Task: estimate the harmonic transition-state theory on r²SCAN+rVV10//rev-vdW-DF2 result for the reaction Pt(CH3)F5* + H* → PtF5* + CH4* on Pt(111) (remark: the same calculation in rev-vdW-DF2 missed its lab check on barriers; the saddle is only one stage's, and another may be higher; DFT didn't follow the whole path).
Answer: log10 of the forward rate constant in s⁻¹ at 200 °C, per site at unit coverages -7.9, log10 of the forward rate constant in s⁻¹ at 300 °C, per site at unit coverages -4.4, log10 of the forward rate constant in s⁻¹ at 400 °C, per site at unit coverages -1.9 and log10 of the backward rate constant in site⁻¹ s⁻¹ at 300 °C and unit coverages -3.3

Q: What does harmonic transition-state theory on RPBE//rev-vdW-DF2 give for the reaction Mo(CO)6* → Mo(CO)5* + CO* on Si-terminated tetragonal MoSi2(112) precovered with 19.4 Mo per nm² (1.65 nm² cell) (remark: an adsorbed state may be short-lived; only an estimate, as no saddle converged; may be too fast, as any rise to the separated fragments isn't counted)?
A: The log10(k1/s⁻¹), forward step, T = 200 °C is 11.1, the log10(k1/s⁻¹), forward step, T = 300 °C is 11.3 and the log10(k1/s⁻¹), forward step, T = 400 °C is 11.4.

Task: estimate the harmonic transition-state theory on RPBE//rev-vdW-DF2 result for the reaction Rh(cyclo[CCH2CH2CHCHCH2CH2CH])(acac)* → Rh(acac)* + cyclo[CCH2CH2CHCHCH2CH2CH]* on Rh(211) (acac: acetylacetonate) (remark: an adsorbate's ring lies on the surface, and has nearly left its metal).
Answer: log10(k1/s⁻¹), forward step, T = 200 °C 12.2 and log10(k1/s⁻¹), forward step, T = 300 °C 12.3

Task: estimate the harmonic transition-state theory on RPBE//rev-vdW-DF2 result for SiCH3* → CH3* + Si* on the Co/Si-terminated CoSi2(110) surface.
Answer: log10(k1/s⁻¹), forward step, T = 200 °C -5.2, log10(k1/s⁻¹), forward step, T = 300 °C -2.1, log10(k1/s⁻¹), forward step, T = 400 °C 0.1 and log10 of the backward rate constant in site⁻¹ s⁻¹ at 300 °C and unit coverages 5.4

Q: What does harmonic transition-state theory on optB88-vdW//rev-vdW-DF2 give for HCOOH(a) → HCO(a) + OH(a) on Ru(0001) precovered with 2.9 × 10¹⁴ PF3/cm² (1.02 nm² surface supercell) (remark: the same calculation in rev-vdW-DF2 missed its lab check on clean surfaces' barriers)?
A: The log10(k1/s⁻¹), forward step, T = 200 °C is 8.2, the log10(k1/s⁻¹), forward step, T = 300 °C is 8.9, the log10(k1/s⁻¹), forward step, T = 400 °C is 9.4 and the log10 of the backward rate constant in site⁻¹ s⁻¹ at 300 °C and unit coverages is 5.8.

Q: What does harmonic transition-state theory on r²SCAN+rVV10//rev-vdW-DF2 give for cleavage of RuCl4* into RuCl3* and Cl* on CsCl-structured RuSi(110) with Ru/Si termination and 12.3 preadsorbed H per nm² (0.97 nm² surface supercell) (remark: the same calculation in rev-vdW-DF2 missed its lab check on clean surfaces' barriers; the surface itself rearranges; the layer rearranges into a higher form than its reference, and a lower one may exist; the saddle has no imaginary mode on a rigid slab; may be too fast, as any rise to the separated fragments isn't counted; may be bound too weakly, as this method favours another spin)?
A: The log10(k1/s⁻¹), forward step, T = 200 °C is 10.9, the log10(k1/s⁻¹), forward step, T = 300 °C is 11.3 and the log10(k1/s⁻¹), forward step, T = 400 °C is 11.5.

Q: What does harmonic transition-state theory on RPBE//rev-vdW-DF2 give for the reaction AlH3(N(CH3)3)* → AlH2(N(CH3)3)* + H* on Al-terminated RuAl(100) precovered with 5.6 Cl per nm² (1.07 nm² surface supercell) (remark: the search may have missed a lower arrangement of the layer; may be too fast, as any rise to the separated fragments isn't counted)?
A: The log10(k1/s⁻¹), forward step, T = 200 °C is 5.4, the log10(k1/s⁻¹), forward step, T = 300 °C is 6.7 and the log10(k1/s⁻¹), forward step, T = 400 °C is 7.6.

Q: What does harmonic transition-state theory on r²SCAN+rVV10//rev-vdW-DF2 give for the reaction vtms* → Si(CH3)3* + CH2CH* on Al/Cu-terminated θ-CuAl2(101) (vtms: vinyltrimethylsilane, SiC5H12) (remark: the same calculation in rev-vdW-DF2 missed its lab check on barriers; the surface itself rearranges)?
A: The log10(k1/s⁻¹), forward step, T = 200 °C is 0.1, the log10(k1/s⁻¹), forward step, T = 300 °C is 2.2, the log10(k1/s⁻¹), forward step, T = 400 °C is 3.7, the log10 of the backward rate constant in site⁻¹ s⁻¹ at 300 °C and unit coverages is 0.9 and the log10 of the reactive sticking probability at 300 °C is -7.1.

Task: estimate the harmonic transition-state theory on rev-vdW-DF2 result for the bond scission of adsorbed CF2 that gives CF* and F* on molybdenum (110) (remark: this method missed its lab check on barriers; no saddle, as the path falls straight to the products).
Answer: log10(k1/s⁻¹), forward step, T = 200 °C 12.2, log10(k1/s⁻¹), forward step, T = 300 °C 12.2, log10(k1/s⁻¹), forward step, T = 400 °C 12.3 and log10 of the backward rate constant in site⁻¹ s⁻¹ at 300 °C and unit coverages -8.3

Q: What does harmonic transition-state theory on rev-vdW-DF2 give for the reaction CH3CH2I* → C2H5* + I* on Ir(111) precovered with 1.9 hfac per nm² (1.61 nm² cell, hfac: hexafluoroacetylacetonate) (remark: this method missed its lab check on clean surfaces' barriers; further bonds break past the saddle)?
A: The log10(k1/s⁻¹), forward step, T = 200 °C is 10.4, the log10(k1/s⁻¹), forward step, T = 300 °C is 10.8, the log10(k1/s⁻¹), forward step, T = 400 °C is 11.1 and the log10 of the backward rate constant in site⁻¹ s⁻¹ at 300 °C and unit coverages is 1.8.

Q: What does harmonic transition-state theory on r²SCAN+rVV10//rev-vdW-DF2 give for the SiH3–H bond-breaking step SiH4* → SiH3* + H* on Si-terminated NbSi2(10-12) with 7.8 CH3O nm⁻² preadsorbed (1.53 nm² surface supercell) (remark: the same calculation in rev-vdW-DF2 missed its lab check on clean surfaces' barriers; the surface itself rearranges; an adsorbed state may be short-lived; it may split as it lands; the layer rearranges into a higher form than its reference, and a lower one may exist; no saddle was found on the path)?
A: The log10(k1/s⁻¹), forward step, T = 200 °C is 4.1, the log10(k1/s⁻¹), forward step, T = 300 °C is 5.1 and the log10(k1/s⁻¹), forward step, T = 400 °C is 5.8.

Task: estimate the harmonic transition-state theory on RPBE//rev-vdW-DF2 result for the reaction Ti(N(CH3)2)2Cl2* + SiI3* → Ti(N(CH3)2)2Cl* + SiClI3* on Si-terminated C49-TiSi2(021) (axes a < c < b) (remark: the surface itself rearranges; an adsorbate has partly split; further bonds break past the saddle).
Answer: log10 of the forward rate constant in s⁻¹ at 200 °C, per site at unit coverages 2.6, log10 of the forward rate constant in s⁻¹ at 300 °C, per site at unit coverages 4.4 and log10 of the forward rate constant in s⁻¹ at 400 °C, per site at unit coverages 5.7

Q: What does harmonic transition-state theory on optB88-vdW//rev-vdW-DF2 give for the reaction HI* → H* + I* on Al/Co-terminated CoAl(110) precovered with 3.3 I per nm² (0.91 nm² cell) (remark: the same calculation in rev-vdW-DF2 missed its lab check on clean surfaces' barriers; the saddle is mainly another motion than the bond's breaking)?
A: The log10(k1/s⁻¹), forward step, T = 200 °C is 12.2, the log10(k1/s⁻¹), forward step, T = 300 °C is 12.3, the log10(k1/s⁻¹), forward step, T = 400 °C is 12.3 and the log10 of the backward rate constant in site⁻¹ s⁻¹ at 300 °C and unit coverages is -8.3.

Q: What does harmonic transition-state theory on optB88-vdW//rev-vdW-DF2 give for the reaction Hf(CH3O)* + H* → Hf* + CH3OH* on Hf/N-terminated HfN(100) (remark: the same calculation in rev-vdW-DF2 missed its lab check on barriers; the saddle is only one stage's, and another may be higher; DFT didn't follow the whole path)?
A: The log10 of the forward rate constant in s⁻¹ at 200 °C, per site at unit coverages is -15.8, the log10 of the forward rate constant in s⁻¹ at 300 °C, per site at unit coverages is -10.8, the log10 of the forward rate constant in s⁻¹ at 400 °C, per site at unit coverages is -7.3 and the log10 of the backward rate constant in site⁻¹ s⁻¹ at 300 °C and unit coverages is 10.6.

Task: estimate the harmonic transition-state theory on RPBE//rev-vdW-DF2 result for the reaction CoCl2* → CoCl* + Cl* on Co/Si-terminated CoSi(100) precovered with 8.5 Cl per nm² (1.17 nm² cell) (remark: the surface itself rearranges; the layer rearranges into a higher form than its reference, and a lower one may exist; an adsorbed state may be short-lived; the barrier may be too high, as the path starts above the reactants' lowest state; only an estimate, as no saddle converged; the reactant is unbound in this method, so this means little).
Answer: log10(k1/s⁻¹), forward step, T = 200 °C -1.7, log10(k1/s⁻¹), forward step, T = 300 °C 0.7 and log10(k1/s⁻¹), forward step, T = 400 °C 2.4

Task: estimate the harmonic transition-state theory on RPBE//rev-vdW-DF2 result for the reaction Zr(CH3)2Cp2* → Zr(CH3)2(Cp)* + (Cp)* on Al-terminated D023-ZrAl3(110) (remark: the barrier may be far too high, as the path may not begin at the reactant's lowest pose; the saddle is mainly another motion than the bond's breaking; the reactant is unbound in this method, so this means little).
Answer: log10(k1/s⁻¹), forward step, T = 200 °C -5.0, log10(k1/s⁻¹), forward step, T = 300 °C -1.9 and log10(k1/s⁻¹), forward step, T = 400 °C 0.3

Task: estimate the harmonic transition-state theory on optB88-vdW//rev-vdW-DF2 result for the reaction MoI4* → MoI3* + I* on Si-terminated Mo3Si(110) precovered with 14.8 H per nm² (1.35 nm² cell) (remark: the same calculation in rev-vdW-DF2 missed its lab check on clean surfaces' barriers; the layer rearranges into a higher form than its reference, and a lower one may exist; an adsorbed state may be short-lived; may be too fast, as any rise to the separated fragments isn't counted).
Answer: log10(k1/s⁻¹), forward step, T = 200 °C 6.7, log10(k1/s⁻¹), forward step, T = 300 °C 7.8 and log10(k1/s⁻¹), forward step, T = 400 °C 8.6

Task: estimate the harmonic transition-state theory on r²SCAN+rVV10//rev-vdW-DF2 result for the reaction SiClI* → SiCl* + I* on Si/Ti-terminated Ti5Si3(0001) (remark: the same calculation in rev-vdW-DF2 missed its lab check on barriers; run without spin, with rev-vdW-DF2's change with spin added; the program warned about an electronic state; further bonds break past the saddle).
Answer: log10(k1/s⁻¹), forward step, T = 200 °C 0.9, log10(k1/s⁻¹), forward step, T = 300 °C 3.0, log10(k1/s⁻¹), forward step, T = 400 °C 4.5 and log10 of the backward rate constant in site⁻¹ s⁻¹ at 300 °C and unit coverages -5.2

Task: estimate the harmonic transition-state theory on optB88-vdW//rev-vdW-DF2 result for the surface reaction Al(CH3CH(CH2)CH3)2(ads) + NiCl2(ads) → Al(CH3CH(CH2)CH3)2Cl(ads) + NiCl(ads) on Al-terminated NiAl(100) (remark: the same calculation in rev-vdW-DF2 missed its lab check on barriers).
Answer: log10 of the forward rate constant in s⁻¹ at 200 °C, per site at unit coverages 6.9, log10 of the forward rate constant in s⁻¹ at 300 °C, per site at unit coverages 7.9, log10 of the forward rate constant in s⁻¹ at 400 °C, per site at unit coverages 8.7 and log10 of the backward rate constant in site⁻¹ s⁻¹ at 300 °C and unit coverages 7.4

Q: What does harmonic transition-state theory on r²SCAN+rVV10//rev-vdW-DF2 give for the reaction ScCp2Cl* → ScCpCl* + (Cp)* on Al/Sc-terminated Al3Sc(111) precovered with 2.5 (Cp) per nm² (2.03 nm² surface supercell) (remark: the same calculation in rev-vdW-DF2 missed its lab check on clean surfaces' barriers; an adsorbed state may be short-lived; the path may rise further; a lower path may have been missed; only an estimate, as no saddle converged; may be too fast, as any rise to the separated fragments isn't counted; DFT didn't follow the whole path)?
A: The log10(k1/s⁻¹), forward step, T = 200 °C is -1.4, the log10(k1/s⁻¹), forward step, T = 300 °C is 1.1 and the log10(k1/s⁻¹), forward step, T = 400 °C is 2.9.

Q: What does harmonic transition-state theory on rev-vdW-DF2 give for the loss of the CH3N(CH2)CH2CH2N(CH3)CH3 ligand from Ni(CH3N(CH2)CH2CH2N(CH3)CH3)* to give Ni* + CH3N(CH2)CH2CH2N(CH3)CH3* on the Al termination of Ni2Al3(10-11) (remark: this method missed its lab check on barriers; the surface itself rearranges)?
A: The log10(k1/s⁻¹), forward step, T = 200 °C is 1.4, the log10(k1/s⁻¹), forward step, T = 300 °C is 3.5 and the log10(k1/s⁻¹), forward step, T = 400 °C is 4.9.

Q: What does harmonic transition-state theory on rev-vdW-DF2 give for the reaction HfCpCl2* → HfCl2* + (Cp)* on Si-terminated HfSi(210) (axes b < c < a) (remark: this method missed its lab check on barriers; DFT didn't follow the whole path)?
A: The log10(k1/s⁻¹), forward step, T = 200 °C is -1.4, the log10(k1/s⁻¹), forward step, T = 300 °C is 1.1, the log10(k1/s⁻¹), forward step, T = 400 °C is 3.0 and the log10 of the backward rate constant in site⁻¹ s⁻¹ at 300 °C and unit coverages is 8.2.